Simulation summary

Crystal; Space group; Method; Theoretical Eg^dir [eV]
aluminum niobate (AlNbO₄); F4̄3m, No. 216; SCAN; 5.603